{"compound": "MgO", "space_group": "Fm-3m", "system": "Au on Mg's site, charge 0, spin 1/2, about D4h symmetry, nucleus: Mg with 6 O at 1.93 to 2.13 Å, 4.3 Å from the atom with the most spin, mean of 2 alike", "method": "DD-PBE0 on HSE06 geometries", "quadrupole coupling eQVzz/h of ²⁵Mg [MHz]": -11.1, "net spin on the atom (in its Voronoi cell) [electrons]": -0.001}